compound; case; method; remark; O 1s binding energy shift in the initial-state approximation, relative to the O mean in the pristine film [eV]; initial-state ΔBE(O 1s) vs. the same atom without the defect [eV]
amorphous In-Zn-O with In:Zn = 2:1; "O atom (bonded to 1 In and 3 Zn; 3.53 Å from the defect) at an O vacancy (charge +2; the missing O was bonded to 2 In and 1 Zn; nearest metals In at 2.4 Å, Zn at 2.6 Å, In at 2.8 Å, In at 3.0 Å and In at 3.1 Å)"; r²SCAN; "not checked against measurements; a learned potential made the glass; without the cell's charged background, about 0.2 eV higher per unit of positive charge; with the core hole its sign may differ"; 0.56; 0.06
amorphous indium gallium zinc oxide with an atomic ratio of In:Ga:Zn = 10:1:1; "O atom (bonded to 3 In and 1 Zn; 3.13 Å from the defect) at an O vacancy holding one H (charge +1; as H on metal; the missing O was bonded to 2 In and 1 Ga; nearest metals Ga at 2.0 Å, In at 2.3 Å, In at 2.7 Å, Zn at 3.7 Å and Ga at 3.8 Å)"; r²SCAN; "not checked against measurements; a learned potential made the glass; without the cell's charged background, about 0.2 eV higher per unit of positive charge; with the core hole its sign may differ"; 0.27; 0.29
amorphous In-Ga-Zn oxide (In:Ga:Zn = 2:1:2); "O atom (bonded to 2 In and 1 Ga; 3.89 Å from the defect) at interstitial H (charge +1; as a hydroxyl; nearest metals In at 2.6 Å, In at 2.7 Å, Ga at 2.7 Å, In at 2.8 Å and In at 3.0 Å)"; r²SCAN; "not checked against measurements; a learned potential made the glass; without the cell's charged background, about 0.2 eV higher per unit of positive charge; with the core hole its sign may differ"; 0.14; -0.20
amorphous In-Ga-O with In:Ga = 2:1; "O atom (bonded to 3 In and 1 Ga; 2.97 Å from the defect) at interstitial H (charge -1; as a hydroxyl; nearest metals Ga at 2.6 Å, In at 2.7 Å, In at 2.7 Å, In at 2.8 Å and Ga at 3.0 Å)"; r²SCAN; "not checked against measurements; a learned potential made the glass; it may ionize in a larger cell; metals trap two of the electrons, and in HSE06 such forms are almost never as stable as charge +1; without the cell's charged background, about 0.2 eV higher per unit of positive charge; with the core hole its sign may differ"; 0.22; 0.07
amorphous Ga-Zn-O with Ga:Zn = 2:1; "O atom (bonded to 2 Ga and 1 Zn; 3.81 Å from the defect) at interstitial H (charge +1; as a hydroxyl; nearest metals Ga at 2.3 Å, Zn at 2.4 Å, Ga at 2.5 Å, Ga at 2.5 Å and Zn at 2.6 Å)"; r²SCAN; "not checked against measurements; a learned potential made the glass; without the cell's charged background, about 0.2 eV higher per unit of positive charge; with the core hole its sign may differ"; -0.05; 0.09
low-density amorphous InGaZnO₄ (4.75 g/cm³); "O atom (of a hydroxyl; neighbours Ga at 2.05 Å (which has 5 O), Zn at 2.15 Å (4 O), In at 2.33 Å (5 O); H at 0.972 Å; 0.97 Å from the defect) at interstitial H (charge +1; as a hydroxyl; nearest metals Ga at 2.4 Å, Zn at 2.6 Å, In at 2.7 Å, Ga at 3.2 Å and Zn at 3.3 Å)"; r²SCAN; "not checked against measurements; a learned potential made the glass; includes a lasting rearrangement of the glass; without the cell's charged background, about 0.2 eV higher per unit of positive charge; with the core hole its sign may differ"; 0.93; 1.58
amorphous In-Zn-O with In:Zn = 1:5; "O atom (bonded to 1 In and 3 Zn; to 1 In and 2 Zn without the defect; 3.79 Å from the defect) at an O vacancy (charge +2; the missing O was bonded to 2 In and 2 Zn; nearest metals Zn at 2.3 Å, Zn at 2.4 Å, In at 2.4 Å, In at 2.7 Å and Zn at 2.9 Å)"; r²SCAN; "not checked against measurements; a learned potential made the glass; without the cell's charged background, about 0.2 eV higher per unit of positive charge; with the core hole its sign may differ"; 0.44; 0.52
amorphous Ga-Zn-O with Ga:Zn = 1:2; "O atom (of a hydroxyl; neighbours Zn at 1.96 Å (which has 4 O), Zn at 2.02 Å (4 O), Zn at 2.27 Å (4 O); H at 0.990 Å; 0.99 Å from the defect) at interstitial H (charge +1; as a hydroxyl; nearest metals Zn at 2.3 Å, Zn at 2.5 Å, Ga at 2.6 Å, Zn at 2.8 Å and Ga at 2.9 Å)"; r²SCAN; "not checked against measurements; a learned potential made the glass; includes a lasting rearrangement of the glass; without the cell's charged background, about 0.2 eV higher per unit of positive charge; with the core hole its sign may differ"; 0.47; 0.80
amorphous In-Ga-Zn oxide (In:Ga:Zn = 3:1:1); "O atom (bonded to 3 In; 3.64 Å from the defect) at an O vacancy (charge +2; the missing O was bonded to 2 In and 2 Zn; nearest metals Zn at 2.2 Å, In at 2.5 Å, Zn at 2.6 Å, In at 2.7 Å and Zn at 3.6 Å)"; r²SCAN; "not checked against measurements; a learned potential made the glass; without the cell's charged background, about 0.2 eV higher per unit of positive charge; with the core hole its sign may differ"; 0.09; 0.04
amorphous Ga-Zn oxide (Ga:Zn = 1:5); "O atom (bonded to 4 Zn; 3.51 Å from the defect) at an O vacancy (charge +2; the missing O was bonded to 4 Zn; nearest metals Zn at 2.1 Å, Zn at 2.4 Å, Zn at 2.5 Å, Zn at 2.5 Å and Zn at 3.0 Å)"; r²SCAN; "not checked against measurements; a learned potential made the glass; without the cell's charged background, about 0.2 eV higher per unit of positive charge; with the core hole its sign may differ"; 0.81; 0.27
amorphous indium gallium zinc oxide with an atomic ratio of In:Ga:Zn = 1:4:1; "O atom (bonded to 2 In and 2 Ga; to 1 In and 2 Ga without the defect; 3.08 Å from the defect) at interstitial H (charge +1; as a hydroxyl; nearest metals Ga at 2.4 Å, In at 2.8 Å, Ga at 2.8 Å, Ga at 3.0 Å and In at 3.1 Å)"; r²SCAN; "not checked against measurements; a learned potential made the glass; without the cell's charged background, about 0.2 eV higher per unit of positive charge; with the core hole its sign may differ"; -0.13; 0.18
amorphous indium gallium zinc oxide with an atomic ratio of In:Ga:Zn = 3:2:1; "O atom (bonded to 2 In and 1 Zn; to 2 In and 2 Zn without the defect; 3.17 Å from the defect) at an O vacancy (charge +2; the missing O was bonded to 1 In, 1 Ga and 2 Zn; nearest metals Ga at 2.3 Å, Zn at 2.3 Å, Zn at 2.5 Å, In at 2.6 Å and Zn at 3.1 Å)"; r²SCAN; "not checked against measurements; a learned potential made the glass; without the cell's charged background, about 0.2 eV higher per unit of positive charge; with the core hole its sign may differ"; -0.30; -0.17
amorphous Ga-Zn-O with Ga:Zn = 5:1; "O atom (bonded to 3 Ga; 2.58 Å from the defect) at an O vacancy (charge +2; the missing O was bonded to 3 Ga; nearest metals Ga at 1.9 Å, Ga at 2.2 Å, Ga at 2.3 Å, Ga at 3.0 Å and Ga at 3.5 Å)"; r²SCAN; "not checked against measurements; a learned potential made the glass; without the cell's charged background, about 0.2 eV higher per unit of positive charge; with the core hole its sign may differ"; 0.02; 0.01
amorphous In-Ga-Zn oxide (In:Ga:Zn = 1:3:2); "O atom (bonded to 1 In and 2 Ga; 3.30 Å from the defect) at an O vacancy (charge 0; the missing O was bonded to 2 In and 1 Ga; nearest metals In at 1.3 Å, In at 1.8 Å, Ga at 2.9 Å, Zn at 3.3 Å and Zn at 3.5 Å)"; r²SCAN; "not checked against measurements; a learned potential made the glass; with the core hole its sign may differ"; -0.18; -0.22
amorphous In-Ga-Zn oxide (In:Ga:Zn = 2:1:3); "O atom (bonded to 1 Ga and 2 Zn; to 1 In, 1 Ga and 2 Zn without the defect; 3.07 Å from the defect) at two interstitial H from a split H2 (charge 0; as one H on metal and a hydroxyl; the metals nearest to either H are Zn at 1.7 Å, Zn at 1.8 Å, Zn at 2.2 Å, In at 2.6 Å and In at 2.8 Å)"; r²SCAN; "not checked against measurements; a learned potential made the glass; with the core hole its sign may differ"; 0.16; 0.03
amorphous In-Ga-O with In:Ga = 1:5; "O atom (bonded to 1 In and 2 Ga; 3.05 Å from the defect) at an O vacancy (charge +2; the missing O was bonded to 1 In and 2 Ga; nearest metals Ga at 2.1 Å, Ga at 2.3 Å, In at 2.4 Å, Ga at 3.1 Å and Ga at 3.2 Å)"; r²SCAN; "not checked against measurements; a learned potential made the glass; includes a lasting rearrangement of the glass; without the cell's charged background, about 0.2 eV higher per unit of positive charge; with the core hole its sign may differ"; -0.05; -0.13
amorphous In-Zn oxide (In:Zn = 1:1); "O atom (bonded to 2 In and 2 Zn; 2.58 Å from the defect) at an O vacancy (charge +2; the missing O was bonded to 3 In and 1 Zn; nearest metals In at 2.0 Å, Zn at 2.2 Å, In at 2.4 Å, In at 2.5 Å and In at 3.5 Å)"; r²SCAN; "not checked against measurements; a learned potential made the glass; without the cell's charged background, about 0.2 eV higher per unit of positive charge; with the core hole its sign may differ"; 0.58; 0.15
amorphous indium gallium zinc oxide with an atomic ratio of In:Ga:Zn = 1:2:1; "O atom (bonded to 1 In and 2 Ga; 2.74 Å from the defect) at an O vacancy holding one H (charge -1; as H on metal; the missing O was bonded to 1 In, 1 Ga and 1 Zn; nearest metals Ga at 1.8 Å, Zn at 2.1 Å, In at 2.6 Å, Zn at 3.0 Å and Ga at 3.2 Å)"; r²SCAN; "not checked against measurements; a learned potential made the glass; it may ionize in a larger cell; metals trap two of the electrons, and in HSE06 such forms are almost never as stable as charge +1; without the cell's charged background, about 0.2 eV higher per unit of positive charge; with the core hole its sign may differ"; 0.12; -0.10
amorphous In-Zn-O with In:Zn = 1:3; "O atom (bonded to 1 In and 3 Zn; 3.57 Å from the defect) at interstitial H (charge +1; as a hydroxyl; nearest metals Zn at 2.4 Å, Zn at 2.4 Å, Zn at 2.5 Å, Zn at 2.5 Å and In at 3.0 Å)"; r²SCAN; "not checked against measurements; a learned potential made the glass; includes a lasting rearrangement of the glass; without the cell's charged background, about 0.2 eV higher per unit of positive charge; with the core hole its sign may differ"; -0.25; -0.35
amorphous indium gallium zinc oxide with an atomic ratio of In:Ga:Zn = 2:3:1; "O atom (bonded to 1 In, 1 Ga and 1 Zn; 2.66 Å from the defect) at an O vacancy with one H 6.0 Å away (charge -1; as H on metal; the missing O was bonded to 1 In and 2 Ga; the metals nearest to the vacant site are In at 2.0 Å, Zn at 2.3 Å, Ga at 2.5 Å, Ga at 3.0 Å and In at 3.1 Å)"; r²SCAN; "not checked against measurements; a learned potential made the glass; it may ionize in a larger cell; metals trap two of the electrons, and in HSE06 such forms are almost never as stable as charge +1; without the cell's charged background, about 0.2 eV higher per unit of positive charge; with the core hole its sign may differ"; -0.82; -0.03
amorphous In-Ga-Zn oxide (In:Ga:Zn = 5:1:3); "O atom (bonded to 2 In and 2 Zn; 3.40 Å from the defect) at an O vacancy holding one H (charge +1; as H on metal; the missing O was bonded to 2 In and 2 Zn; nearest metals Zn at 1.9 Å, Zn at 2.0 Å, In at 2.2 Å, In at 2.4 Å and Ga at 3.3 Å)"; r²SCAN; "not checked against measurements; a learned potential made the glass; without the cell's charged background, about 0.2 eV higher per unit of positive charge; with the core hole its sign may differ"; -0.44; -0.05
amorphous In-Zn oxide (In:Zn = 1:2); "O atom (neighbours Zn at 1.97 Å (which has 4 O), Zn at 2.07 Å (5 O), In at 2.08 Å (5 O), In at 2.29 Å (5 O); 2.93 Å from the defect) at an O vacancy (charge 0; the missing O was bonded to 1 In and 3 Zn; nearest metals Zn at 1.7 Å, Zn at 1.8 Å, In at 2.2 Å, Zn at 2.7 Å and In at 3.0 Å)"; r²SCAN; "not checked against measurements; a learned potential made the glass; it may ionize in a larger cell; includes a lasting rearrangement of the glass; with the core hole its sign may differ"; -0.01; -0.38
amorphous In-Ga-O with In:Ga = 1:2; "O atom (bonded to 1 In and 2 Ga; 3.10 Å from the defect) (the lower in shift of 2 such) at an O vacancy (charge 0; the missing O was bonded to 2 In and 1 Ga; nearest metals Ga at 1.4 Å, In at 2.1 Å, In at 2.5 Å, Ga at 2.9 Å and Ga at 3.3 Å)"; r²SCAN; "not checked against measurements; a learned potential made the glass; with the core hole its sign may differ"; -0.46; -0.28
amorphous indium gallium zinc oxide with an atomic ratio of In:Ga:Zn = 3:1:2; "O atom (bonded to 2 In and 2 Zn; 3.62 Å from the defect) at an O vacancy (charge +2; the missing O was bonded to 3 In; nearest metals In at 2.5 Å, In at 2.6 Å, In at 3.0 Å, Zn at 3.2 Å and Zn at 3.4 Å)"; r²SCAN; "not checked against measurements; a learned potential made the glass; without the cell's charged background, about 0.2 eV higher per unit of positive charge; with the core hole its sign may differ"; 0.00; 0.08